Simulation summary

Crystal	Symmetry	Theory	Average distance from the In site to its 3 nearest neighbors [Å]
Ba₂AgIn₂O₆	C2/m	DFT (r2SCAN)	2.057
InBN₂	C2/m	r2SCAN+rVV10	2.103